Pt monomer on bare TiN(100) by transition-state theory on RPBE with r2SCAN+rVV10's prefactor (remark: the same calculation in r2SCAN+rVV10 missed its lab check on barriers; the program warned about an electronic state; only a scale, as the barrier is under 3 kT) -> hopping rate per path in the easiest direction at 400 °C 9.5e+10 s⁻¹
Ir(EtCp)(cod) adsorbed on Al/Ir-terminated IrAl(110), cod: 1,5-cyclooctadiene by detailed balance with unit sticking on optB88-vdW//rev-vdW-DF2 (remark: the same calculation in rev-vdW-DF2 missed its lab check on binding energies) -> log10(k_des/s⁻¹) at 200 °C 6.1, log10(k_des/s⁻¹) at 300 °C 8.2, log10(k_des/s⁻¹) at 400 °C 9.6
the aqueous equilibrium [Fe(C2H3N3)(H2O)5]²⁺ ⇌ [Fe(C2H2N3)(H2O)5]⁺ + H⁺, ligand, in any protonation state: 1,2,4-triazole by r2SCAN-D4/SMD//B3LYP-D4 with 12 explicit outer waters (remark: the same calculation in ωB97M-V/SMD missed its lab check; the method's mean absolute error on like measurements is 2.6 log units) -> acid ionization constant (pK_a) at 25 °C 6.8
phosphosilicate glass with one P to eight Si (modelled as Si32P4O74), one He atom, at one cell's bottleneck, in a ring of 12 Si, 1 P and 13 O atoms, centred 2.22 Å from the nearest atom of the undisturbed glass, closest contact He to O 2.33 Å, at the transition state by r2SCAN+rVV10 (remark: the glass is a bond-switching model) -> helium partial charge from Bader analysis -0.02 e, max. glass-atom displacement 0.16 angstrom, ΔE_strain of the amorphous host 0.03 eV
gaseous Ru(CO)4(NH3), name: amminetetracarbonylruthenium by binary-encounter-Bethe (BEB) theory on Hartree-Fock orbitals with an ωB97M-V threshold (remark: not checked against measurements; Hartree-Fock's electronic state may differ from DFT's) -> Maxwellian-averaged ionization rate coefficient at an electron temperature of 2 eV 9e-16 m³/s, Maxwellian-averaged ionization rate coefficient at an electron temperature of 3 eV 4.9e-15 m³/s, Maxwellian-averaged ionization rate coefficient at an electron temperature of 5 eV 2.4e-14 m³/s, Maxwellian-averaged ionization rate coefficient at an electron temperature of 10 eV 1.2e-13 m³/s
cleavage of adsorbed HCN into adsorbed CH and one N adatom on the N-terminated (10-11) face of epsilon-TaN by harmonic transition-state theory on rev-vdW-DF2 (remark: this method missed its lab check on barriers; the barrier may be too low, as DFT didn't follow the whole path) -> log10(kf/s⁻¹) at 200 °C -8.4, log10(kf/s⁻¹) at 300 °C -4.6, log10(kf/s⁻¹) at 400 °C -1.9, log10(k_rev/s⁻¹) at 300 °C, per site at unit coverages -8.9, log10 of the reaction probability per gas-surface collision at 300 °C 0.0
low-density a-InGaZnO4 model with ρ = 5.24 g·cm⁻³, O atom (bonded to 2 In and 1 Ga; 2.85 Å from the defect) at an O vacancy holding one H (charge +1; as H on metal; the missing O was bonded to 2 In and 1 Ga; nearest metals Ga at 1.8 Å, In at 2.3 Å, In at 2.4 Å, Ga at 3.3 Å and In at 3.4 Å) by LAK on r2SCAN geometries (remark: such values missed their lab check; a learned potential made the glass) -> ¹⁷O quadrupolar coupling constant C_Q 4.54 MHz
4-atom In cluster on the Cu(111) surface, lowest-lying isomer found, unreacted with the support by RPBE (remark: the same calculation in r2SCAN+rVV10 missed its lab check) -> −E_form per atom of the adsorbed cluster, relative to isolated adatoms (positive = stable) -0.02 eV, binding energy of one atom to the rest of the adsorbed cluster, relative to an isolated adatom (positive if bound) 0.00 eV, Eb/n relative to isolated gas-phase atoms (positive = bound) 2.15 eV, energy cost of dividing into two surface-bound clusters with 2 and 2 atoms 0.06 eV
Ni substituting for one Si atom at a depth of 4.4 Å in Si-terminated tetragonal WSi2(112) by r2SCAN+rVV10 on rescaled rev-vdW-DF2 geometries (remark: the same calculation in rev-vdW-DF2 missed its lab check on pure metals) -> substitution energy relative to bulk Si and ferromagnetic bulk Ni 1.57 eV
freestanding 6-cation-layer (100) slab cleaved from bulk C2/m β-Ga2O3, indexed on a 12.2 × 3.0 × 5.8 Å cell, 2×1 cell, with 2 × (O replaced by 2 F) on each face per 35 Å² cell by r2SCAN+rVV10 (remark: not checked against measurements) -> average bond length in cation layer 1 from the surface (averaged over both surfaces) 1.871 angstrom, average bond length in cation layer 2 from the surface (averaged over both surfaces) 1.931 angstrom, average bond length in cation layer 3 from the surface (averaged over both surfaces) 1.930 angstrom
carbon-depositing step CCCCC* → CCCC* + C* on mixed aluminum/nickel-terminated NiAl(110) by optB88-vdW//rev-vdW-DF2 (remark: the same calculation in rev-vdW-DF2 missed its lab check) -> Ea from the adsorbed reactant 1.56 eV
bare CoSi2(111), ending in a Si-Co-Si trilayer, In atom (in Cl2In; bonded to 2 Cl, and to Co and 2 Si of the surface) of reacted InCl3 (split into Cl2In (on Co and Si) and Cl (on Co and Si)), coverage 0.91 per nm² by PBEsol ΔSCF on r2SCAN+rVV10 geometries (remark: its lab check passed, but had no case like this; its calibration, in a metal, may not carry over; other products may be lower) -> In 3d5/2 binding energy (referenced to the Fermi level, calibrated to one measured line) 444.54 eV
HfN (Fm-3m), Ru migration by the vacancy mechanism, on Hf's site, paired with a vacancy of Hf by HSE06 on r2SCAN geometries (remark: not checked against measurements; a lower path may be missing; a hybrid on so coarse a k-mesh is unreliable in a metal; activation energies built on it missed their lab check) -> barrier to long-range 3D migration 2.74 eV, maximum saddle-point energy of the dopant-moving jumps, with the lowest dopant–vacancy pair as zero 2.74 eV
gas-phase dissociative ionization e⁻ + TiMeF3 → TiF3 + CH3⁺ + 2 e⁻ by ωB97M-V//ωB97X-D3(BJ) (remark: not checked against measurements) -> thermochemical onset at 0 K 12.12 eV
Si(100)-(2×1), with one Cl on each dimer atom, one impact of a neutral 50 eV Ar atom, incident at 75° from the normal, on a line that passes 0.97 Å from Cl 1.9 Å above the top and 0.70 Å from Cl 1.9 Å above the top, slab at 0 K, at the moment of the greatest force on the projectile by r2SCAN molecular dynamics (remark: one trajectory, not a mean) -> force on the incident particle 17.5 eV/Å, nearest-neighbour projectile–Cl separation dNN 1.86 angstrom, instantaneous penetration depth of the projectile from the topmost host atom (negative above it) -3.66 angstrom, E_kin,proj 41.87 eV
(10-10) surface of fluorinated wurtzite-type ZnO, 11.9 F atoms/nm², ligand transfer F* + Zn(CH3)2 → CH3* + ZnF(CH3), which hands CH3 to a top Zn atom (originally bonded to 4 F and 1 O), 1.34 nm² surface cell by transition-state theory on RPBE//r2SCAN+rVV10 (remark: r2SCAN+rVV10 missed its lab check on barriers; other bonds change too; the products lie above the transition state; the surface is metastable, as it has a lower form) -> log10 of the gas-surface reaction rate per open site in s⁻¹ at 1 Torr and 150 °C, gas phase as the initial state -10.0, log10 of the gas-surface reaction rate per open site in s⁻¹ at 1 Torr and 250 °C, gas phase as the initial state -7.8, log10 of the gas-surface reaction rate per open site in s⁻¹ at 1 Torr and 350 °C, gas phase as the initial state -6.3
dissociative ionization of gas-phase FeBr(CO) by electron impact to give Fe(CO)⁺ + Br + 2e⁻ by B2GP-PLYP-D3(BJ)//ωB97X-D3(BJ) (remark: not checked against measurements) -> thermochemical onset at 0 K 10.98 eV
dissociation of adsorbed CHOH into adsorbed HCO and H on Ru(0001) by r2SCAN+rVV10//rev-vdW-DF2 (remark: the same calculation in rev-vdW-DF2 missed its lab check) -> Ea from the adsorbed reactant 0.82 eV
model SiOCH: methylated a-SiO2, 2.8 Si-CH3 nm⁻², 1.4 OH nm⁻², reaction O-H* + Ru(cymene)(chd) → O-Ru(cymene)(chd·H)* (Ru(cymene)(chd) = (1,3-cyclohexadiene)(p-cymene)ruthenium) at a full inhibitor layer of (dimethylamino)trimethylsilane (bound by SiMe3(NMe2) + H* → SiC3H9* + C2H7N; 0.7 per nm²), lateral cell area 1.45 nm², under 10 Pa of gas by transition-state theory on rev-vdW-DF2//r2SCAN+rVV10 (remark: not checked against measurements; from a constrained structure, not a true saddle; one patch of a glass that a learned potential made; the slab may have a lower form; with estimated vibrations) -> kB T² d ln k/dT for the reaction from the adsorbed state at 250 °C 1.68 eV, log10 of the first-order rate constant for reaction of the adsorbed species, in s⁻¹, at 250 °C -4.4, log10 of the rate constant of the reverse reaction in s⁻¹ at 250 °C 1.7, log10(r_fwd / s⁻¹) per site at 250 °C, reverse reaction neglected -13.2
a-In–Ga–Zn–O with cation ratio In:Ga:Zn = 10:1:1, O atom (bonded to 4 In; 3.93 Å from the defect) at interstitial H (charge +1; as a hydroxyl; nearest metals In at 2.5 Å, In at 2.7 Å, Ga at 2.7 Å, In at 2.8 Å and In at 2.9 Å) by r²SCAN (remark: not checked against measurements; a learned potential made the glass; includes a lasting rearrangement of the glass; without the cell's charged background, about 0.2 eV higher per unit of positive charge; with the core hole its sign may differ) -> initial-state chemical shift of the O 1s binding energy from its mean in the defect-free film -0.16 eV, initial-state O 1s core-level binding energy shift relative to the same atom in the defect-free structure 0.10 eV
dissociative ionization of gas-phase InH3(OH2) by electron impact to give InH2(OH2)⁺ + H + 2e⁻ by CCSD(T)//ωB97X-D3(BJ) (remark: not checked against measurements) -> thermochemical onset at 0 K 8.90 eV
wurtzite GaN alloyed with Mg at 4.17% of the metal sites and O at 4.17% of the non-metal sites, fully relaxed, single Ga46Mg2N46O2 SQS, single domain by HSE06 (remark: not checked against measurements) -> piezoelectric stress coefficient e33 0.81 C/m2, piezoelectric stress coefficient e31 -0.43 C/m2, piezoelectric stress coefficient e15 -0.30 C/m2, substrate-clamped piezoelectric coefficient (e31,f) -0.64 C/m2
MoH* → Mo* + H* on Mo(321) by harmonic transition-state theory on RPBE//rev-vdW-DF2 -> log10(kf/s⁻¹) at 200 °C 11.7, log10(kf/s⁻¹) at 300 °C 12.0, log10(kf/s⁻¹) at 400 °C 12.2, log10(k_rev/s⁻¹) at 300 °C, per site at unit coverages 11.0
[La(H3SiO4)(H2O)7]²⁺ complex in water, square antiprismatic, singlet, ligand bound by 1 O, protonated at O ×3; ligand, in any protonation state: silicate by ωB97M-V/SMD//B3LYP-D4 with no outer waters -> IAO net charge q(La) 1.73 e, sum of IAO partial charges over the atoms of the H3SiO4 ligand -0.59 e, IAO group charge averaged over the water ligands 0.12 e, intrinsic atomic orbital (IAO) charge of the most positive hydrogen 0.427 e
gaseous AlCl(NMe2)2, name: chlorobis(dimethylamido)aluminium by binary-encounter-Bethe (BEB) theory on Hartree-Fock orbitals with an ωB97M-V threshold (remark: not checked against measurements) -> total electron ionization (EI) cross-section maximum 20.9 Å², electron energy at the ionization cross section maximum 74 eV
SiBCN glass (H atomic fraction 8%, model stoichiometry Si28B24N54C8H10), one Ne atom by rev-vdW-DF2 on r2SCAN+rVV10 geometries (remark: not checked against measurements; the glass is a bond-switching model) -> E_sol (most stable site, vs. free gas, < 0 if bound, median of 5 cells) -0.12 eV
interstitial C at the asymmetric 52.2° grain boundary (3 -4 0)/(2 -11 10) (Σ75) in bcc W, site ranked 96 of 135 from the most stable by a learned potential, 0.66 solute atoms per nm² by r2SCAN + Landauer transport (remark: this method missed its lab check on pure metals' clean boundaries) -> solute-induced increase in specific grain boundary resistance 0.008 fΩ m², specific resistance 1.63 fΩ m², mean electron reflection probability for incidence from the (3 -4 0) grain 56.9 %, mean electron reflection probability for incidence from the (2 -11 10) grain 57.3 %, area-normalized Landauer conductance 0.3496 ×10¹⁵ S/m²
first intermediate in the aqueous cleavage of the Si-O bond of SiF3-OSiH3 (a cluster model of SiO2) by water (helped by ethylenediamine), 3 further explicit waters, etchant at 1 mol/L, associative path; at this point: adduct by B3LYP-D4/C-PCM -> Si–O(leaving group) distance 1.655 angstrom
GaP (gallium phosphide) (F-43m), Sb_Ga at the (110) APB, after shear displacement parallel to the boundary plane, starting from the ideal structure, defect charge q = 0 by r2SCAN (VASP) -> relaxation volume far from the fault 15.8 Å3
gas-phase oxygen atom transfer reaction MoO3 + CO → MoO2 + CO2 by r2SCAN-D4//ωB97X-D3(BJ) (remark: the same calculation in ωB97M-V missed its lab check on activation energies) -> enthalpic barrier at 298 K from infinitely separated reactants along the triplet reaction path 138.7 kJ/mol
Al-doped HfO2/SiO2 on Si(001), Hf atom (bonded to 8 O at 2.07 to 2.50 Å; 4.8 Å into the amorphous HfO2 from the SiO2/HfO2 interface nearest the channel's lower face) in a stack by HSE06 (remark: one small model of the interface) -> ground-state IAO charge of Hf 1.58 e
alpha-alumina (R-3c), N–H defect pair (N_O–H_i), charge 0, C1 symmetry, local vibrational mode: the highest of 3, mainly a stretch of N-H by r²SCAN -> harmonic frequency 3387 1/cm, harmonic frequency with the defect's H replaced by D 2470 1/cm, harmonic vibrational frequency with the defect's ¹⁴N replaced by ¹⁵N 3380 1/cm